Computed values

[hybrid DFT (HSE06)] LuP2O2N3 in Pnma: computed smallest direct band-gap energy Eg,dir = 5.30 eV
[DFT (r2SCAN)] HfNiSi in Pnma, No. 62: cell volume per atom = 14 A^3/atom
[DFT (r2SCAN)] Li12Mg3Zr6N14 in P-3, No. 147: total magnetic moment per atom = 0.0 Bohr magnetons per atom
[r²SCANh] MnZn5Sn5SiSb3As9 in P1, No. 1: computed VBM–CBM gap = 0.9 eV
[DFT (r2SCAN)] Be2Ge2SbAs3 (012) in C2, No. 5: surface energy γ = 0.9 J m⁻²
[G0W0 with the Bethe-Salpeter equation (from r²SCAN)] Ca4H5(NH)(NH2) in Cm, No. 8: G0W0-BSE energy of the first direct exciton = 4.10 eV, computed electron–hole binding energy counted in the optical gap E_opt = 0.86 eV
[DFT (r2SCAN)] ordered Hf0.5Zr0.5I4 in P-1, No. 2: cell volume per atom = 44 A^3/atom
[r²SCAN, for its lowest face] Ni11CuIn2AlTe2 in I4mm, No. 107: surface energy = 0.19 J m⁻², work function Φ = 4.27 eV